{"formula": "tetragonal S4SnZr", "sg": "P-4m2, No. 115", "xc": "GGA-PBEsol", "lattice constant a [Å]": 4.350, "lattice constant c [Å]": 6.669, "density [g/cm³]": 4.450, "mean distance to the nearest neighbour [Å]": 2.511, "shortest distance from Sn to its first shell of neighbours [Å]": 2.544, "longest distance from Sn to its first shell of neighbours [Å]": 2.544}
{"formula": "orthorhombic HfNbO8Ti2", "sg": "Cmm2, No. 35", "case": "pressurized to 10 GPa", "xc": "GGA-PBEsol", "longest distance from O to its first shell of neighbours [Å]": 2.051, "change in volume [%]": -4.009}
{"formula": "tetragonal As2Ga4NP", "sg": "I-4, No. 82", "xc": "GGA-PBEsol", "volume [Å³ per atom]": 19}
{"formula": "K2NiF4-type F4MnRb2", "case": "(001) plane strained biaxially by +1.5%", "xc": "DFT-LDA", "net moment [μB per atom]": 0.0}